Computed values

rutile TiO2 [P42/mnm], Tc on Ti's site, charge +2, spin 1/2, about C2 symmetry, nucleus: Tc with 6 O at 1.74 to 2.12 Å, part of the defect and with the most spin / r2SCAN on HSE06 geometries / atomic spin population (Voronoi partitioning) 0.774 electrons
the gas-phase ligand exchange RhH2F4 + AlH3 → RhH3F3 + AlH2F / ωB97X-D3(BJ) / R_Al–H (reacting bond in reactant 2) 1.59 angstrom / Al–H Mayer bond order in the second reactant (reacting bond) 0.95 / q_Hirshfeld(Al) in reactant 2 0.49 e
beta-Si3N4, P–Ge complex (P_{Si}–Ge_{Si}), charge 0, spin 1/2, about C1 symmetry, nucleus: Si with 4 N at 1.66 to 1.74 Å, 2.99 Å from the atom with the most spin / DD-PBE0 on HSE06 geometries (remark: this charge is never the stable one) / atomic spin population (Voronoi partitioning) 0.027 electrons
single Mo adatom at a close-packed step on Mo(110) with 50% Co in the edge row, at every other site / transition-state theory on RPBE with PBEsol's prefactor (remark: the same calculation in r2SCAN+rVV10 missed its lab check on barriers; the added element's arrangement is assumed; the prefactor is assumed, and may be tenfold off) / rate constant k(25 °C) per path for descent of the step by hopping 0.00074 s⁻¹ / rate constant k(100 °C) per path for descent of the step by hopping 0.94 s⁻¹ / rate constant k(250 °C) per path for descent of the step by hopping 3300 s⁻¹ / rate constant k(400 °C) per path for descent of the step by hopping 300000 s⁻¹
O-vacancy defect in a-In-Ga-Zn-O of metal composition In:Ga:Zn = 3:1:1 (atomic), mean over samples / HSE06 (relaxed in HSE06) + transition-state theory with r2SCAN prefactors (remark: a learned potential made the glass; not checked against measurements) / log10 of the defect diffusion coefficient in cm²/s at 100 °C, with the Fermi level at the CBM and trapping at charge 0 -19.5
gaseous InMe(OiPr), name: isopropoxo(methyl)indium / binary-encounter-Bethe (BEB) theory on G0W0 levels//ωB97X-D3(BJ) (remark: this method missed its lab check) / peak electron-impact TICS 18.9 Å²
bare W(110), ordered monolayer of the thiol C11H25NS (R-SH → RS* + ½ H2, R = 11-aminoundecyl), 3.54 molecules per nm², 1 per cell / rev-vdW-DF2 / number of gauche torsions along the tails, N_g 0 per cell / ⟨N_bonds⟩ (molecule–surface) 3 per molecule / average distance from the adsorbate's S to the surface W atoms it is bonded to 2.48 angstrom
a-InGaZnO4 surface at a coverage of 6.9 OH/nm², band of the bend of OH bonded to Ga and Hf (the higher in wavenumber of 2 such; one mode per cell) at the reacting site after the step O-HfCl3* + H2O → O-HfCl2(OH)* + HCl (earlier: HfCl4 binds at O-H and loses Cl as HCl), 1.2 nm² surface cell / DFT (PBEsol) (remark: such values missed their lab check in r2SCAN+rVV10; one small patch, and a learned potential made the glass; other bonds also changed, which the equation doesn't show; the product may have lower forms) / harmonic vibrational frequency 1032 cm-1
Ge(100)-(2×1), with one OH and one H on each dimer, and every OH on the same side of the row, etch step (*Ge)2(*GeH)Ge(OH) + H2O(g) + H2O(g) → (*Ge)(*GeH)Ge(OH)2 + *GeH + H2O(g) (H2O breaking the Ge-Ge back bond, with a second H2O as the proton's relay), at the Ge that starts bonded to O at 1.80, Ge at 2.44, Ge at 2.45 and Ge at 2.52 Å, whose 2.45 Å bond breaks, 1.28 nm² cell / transition-state theory on rev-vdW-DF2//r2SCAN+rVV10 (remark: r2SCAN+rVV10 missed its lab check on barriers) / log10 of the rate constant in s⁻¹ for reaction from the adsorbed state at 25 °C -17.4 / log10 of the rate constant in s⁻¹ for reaction from the adsorbed state at 250 °C -5.0 / log10 of the rate constant in s⁻¹ for reaction from the adsorbed state at 600 °C 1.6
substitutional Hf at the Ru site 2.1 Å below the Al/Ru-terminated RuAl(110) surface / r2SCAN+rVV10 on rescaled rev-vdW-DF2 geometries (remark: the same calculation in rev-vdW-DF2 missed its lab check on pure metals; the slab may have a lower magnetic state) / substitution energy of Hf for Ru relative to bulk Hf and bulk Ru -0.74 eV / segregation energy E_seg with respect to the same type of site at a depth of 4.2 Å (negative if this site is favoured) -0.91 eV
ordered Hf0.5Zr0.5O2 [#7], F–F complex (F_{O}–F_{O}), polar orthorhombic phase, Hf and Zr in alternate (001) planes, charge +1, spin 1/2, on the O site with 1 Hf and 2 Zr at a mean 2.11 Å and the O site with 2 Hf and 1 Zr at a mean 2.11 Å, about C1 symmetry, nucleus: Zr with 7 O at 2.06 to 2.26 Å, 3.42 Å from the atom with the most spin / PBEsol on HSE06 geometries (remark: hardly checked against measurements for such a metal; this charge is never the stable one; the orbital term is left out, and may be large; the isotropic part lacks core polarization) / ⁹¹Zr dipolar hyperfine term T (A∥ = a_iso + 2T) 1.71 MHz
CH4 adsorbed on α-cristobalite SiO2(101) with 4.9 Si-H per nm², coverage 0.61 per nm², intact / r2SCAN+rVV10 / shortest adsorbate-surface H(ads)···O(surf) contact (non-bonded) 2.74 angstrom / largest adsorption-induced change in C-H bond length 0.001 angstrom
amorphous Ga-Zn oxide (Ga:Zn = 1:1), O atom (bonded to 2 Ga and 2 Zn; to 1 Ga and 2 Zn without the defect; 3.81 Å from the defect) at interstitial H (charge -1; as a hydroxyl; nearest metals Zn at 2.2 Å, Zn at 2.4 Å, Ga at 2.5 Å, Ga at 3.0 Å and Ga at 3.0 Å) / LAK on r2SCAN geometries (remark: such values missed their lab check; a learned potential made the glass; metals trap two of the electrons; includes a lasting rearrangement of the glass) / C_Q(¹⁷O) -1.89 MHz
hydroxyl-covered wurtzite-type ZnO(0001) bearing 5.6 bridge-bonded OH groups per square nanometer, In atom (in C2H6InO; bonded to O and C, and to 2 O of the surface) of the adsorbed product of the step O-InEt2* + H2O → O-InEt(OH)* + C2H6 (earlier: InEt3 binds at O-H and loses Et as C2H6), areal coverage of 0.92 per square nanometer / PBEsol ΔSCF on r2SCAN+rVV10 geometries (remark: its lab check passed, but had no case like this; the slab has an unscreened polarization field; the slab's own field lowers the top's lines by roughly 0.2 eV against the substrate's; its calibration, in a metal, may not carry over; the product may have lower forms) / In 3d5/2 binding energy (referenced to the vacuum level of the adsorbate-free surface, calibrated to one measured line) 447.71 eV
hexagonal GaN, Ca–Al complex (Ca_{Ga}–Al_{Ga}), charge -1, atom: Ca with 4 N at 2.22 to 2.24 Å, part of the defect / PBEsol ΔSCF on r2SCAN geometries (remark: such values missed their lab check, which had only other elements) / Ca 2p binding energy minus that of calcium substituting for gallium in charge state -1 0.03 eV
4H-SiC [#186], Si–Mg complex (Si_{C}–Mg_{Si}), 4H polytype, charge +1, spin 1/2, on the hexagonal site of Si and the quasi-cubic site of C, about Cs symmetry, nucleus: C with 4 Si at 1.86 to 1.90 Å, 3.44 Å from the atom with the most spin, mean of 2 alike / r2SCAN on HSE06 geometries (remark: this charge is never the stable one; in a test radical the isotropic part was over 25% off the all-electron value) / isotropic HFCC for ¹³C 8.00 MHz / ¹³C anisotropic hyperfine parameter b (A∥ = a + 2b) 2.47 MHz